Computed values

According to AFQMC on cohesion (against r2SCAN), trigonal ordered Ga0.5Al0.5N (P3m1) has an AFQMC correction to E_coh of 0.07 eV atom⁻¹.

According to AFQMC on cohesion (against r2SCAN), orthorhombic strontium tin iodide (Sr3SnI2) (Immm) has an AFQMC correction to E_coh of -0.01 eV atom⁻¹.

According to AFQMC on cohesion (against r2SCAN+rVV10), LiAlGeS4 (I-4) has an AFQMC correction to E_coh of -0.01 eV atom⁻¹.

According to AFQMC on cohesion (against r2SCAN+rVV10), vacancy-ordered double perovskite cesium hexachlorostannate(IV) (Fm-3m) has an AFQMC correction to E_coh of -0.03 eV atom⁻¹.

At the AFQMC on cohesion (against r2SCAN) level, PtSi3P2 (P1) shows an AFQMC correction to E_coh of 0.15 eV atom⁻¹.

At the AFQMC on cohesion (against r2SCAN+rVV10) level, rhombohedral lithium silver fluoride (LiAgF2) (R-3m) shows an AFQMC correction to E_coh of -0.14 eV atom⁻¹.

According to AFQMC on cohesion (against r2SCAN), alpha-germanium monotelluride (R3m) has an AFQMC correction to E_coh of 0.09 eV atom⁻¹.

At the AFQMC on cohesion (against r2SCAN) level, Sr2PtO3 (Immm) shows an AFQMC correction to E_coh of -0.06 eV atom⁻¹.

According to AFQMC on cohesion (against r2SCAN), tetragonal aluminium arsenate (I-4) has an AFQMC correction to E_coh of 0.05 eV atom⁻¹.

At the AFQMC on cohesion (against r2SCAN) level, monoclinic NaBaBO3 (C2/m) shows an AFQMC correction to E_coh of -0.07 eV atom⁻¹.

According to AFQMC on cohesion (against r2SCAN+rVV10), cubic ordered Mg0.75Zn0.25S (P-43m) has an AFQMC correction to E_coh of -0.11 eV atom⁻¹.

At the AFQMC on cohesion (against r2SCAN) level, Ca4AsI5 (C2/m) shows an AFQMC correction to E_coh of -0.02 eV atom⁻¹.

At the AFQMC on cohesion (against r2SCAN) level, ilmenite-type lithium metaarsenate (R-3) shows an AFQMC correction to E_coh of 0.06 eV atom⁻¹.

At the AFQMC on cohesion (against r2SCAN+rVV10) level, monoclinic Rb2AsS3 (C2/m) shows an AFQMC correction to E_coh of -0.04 eV atom⁻¹.

According to AFQMC on cohesion (against r2SCAN), tetragonal magnesium gold tin sulfide (MgAu2SnS4) (P-42m) has an AFQMC correction to E_coh of 0.06 eV atom⁻¹.